First-principles data

ordered Cd0.75Hg0.25Te in I-42m, No. 121, Bi(Cd) center (site 2 of 2), 1 in 15 | LDA (remark: doubtful: it includes the strain energy of another functional's geometry) | substitution energy: 1.69 eV
IrRh4 in I4/m, No. 87 | PET-OMAD-S (machine-learned potential) | volume: 13.6 Å³ per atom